Computed values

GGA-PBE predicts that Mo12Pt2AgAl (P2/m) (-3% biaxial strain in the (010) plane, other dimensions held) has a density of states within about 0.4 eV of the Fermi level of 0.768 states/eV per atom, an energy relative to the unstrained cell of 57.75 meV/atom and a mean in-plane stress, positive in tension of -20.91 GPa.
r²SCAN gives BaPbZrHfO<sub>6</sub> (I-4) (remark: doubtful: it includes the strain energy of another functional's geometry) a formation energy of -3.23 eV/atom.
GGA-PBE gives InAlO<sub>3</sub> (P6<sub>3</sub>/mmc) a density of 5.603 g/cm³, a mean distance to the nearest neighbour of 1.958 Å, a lattice constant a of 3.286 Å, a lattice constant c of 12.03 Å and a mean distance from the Al site to its 5 nearest neighbours of 1.898 Å.
r²SCAN predicts that A15 Nb<sub>3</sub>Ge has a density of states within about 0.2 eV of the Fermi level of 1.307 states/eV per atom.
LDA gives CsRbSn2Cl6 (P4/mmm) a formation energy of -1.56 eV/atom.
PBE+D3(BJ) gives NbWMo2Se8 (Pmm2) (remark: doubtful) a density of states within about 0.4 eV of the Fermi level of 0.262 states/eV per atom.
r²SCAN gives ordered VS<sub>0.5</sub>Se<sub>1.5</sub> (P3m1) a net magnetic moment of 0.31 μB/atom.
revTPSS gives tetragonal WSi<sub>2</sub> (+1% isotropic strain within the (001) plane) a density of states within about 0.2 eV of the Fermi level of 0.084 states/eV per atom.
LDA predicts that ZnPbO<sub>2</sub> (P4mm) has a theoretical smallest direct gap of 1.717 eV.
PET-OMat-S (machine-learned potential) predicts that WC-type NbN (sheared by +2.4% between the [1-100] and [11-20] axes) has an energy relative to the unstrained cell of 3.743 meV/atom and a shear stress of 4.619 GPa.
SevenNet-l3i5+D3(BJ) (machine-learned potential) predicts that HfGeSi<sub>2</sub>O<sub>8</sub> (Imm2) has a lowest optical phonon at the zone centre (negative if imaginary) of -176.5 cm⁻¹.
GGA-PBEsol predicts that Cs<sub>4</sub>SnTeS<sub>3</sub> (Cm) (Cm chemical order, 50% hetero-pairs) has a volume of 40.0 Å³/atom.